Formula, Case, Method, Remark, Mean phonon-defect scattering rate (2 THz) [ns⁻¹], Mean phonon-defect scattering rate (3 THz) [ns⁻¹], Mean phonon-defect scattering rate (4 THz) [ns⁻¹], Mean phonon-defect scattering rate (6 THz) [ns⁻¹], Mean phonon-defect scattering rate (8 THz) [ns⁻¹], Mean phonon-defect scattering rate (12 THz) [ns⁻¹]
4H-SiC, "interstitial Mg, 4H structure, charge state +2, electron-phonon scattering not included, defect density 1e20 cm^-3", HSE06 (partly with r²SCAN force constants) + T-matrix and Boltzmann transport, "the same calculation in r2SCAN missed its lab check on dopants that give free carriers; the defect's scattering is probably a little low; from a small supercell, whose images affect the defect strongly", 0.11, 0.58, 2.0, 13, 110, 160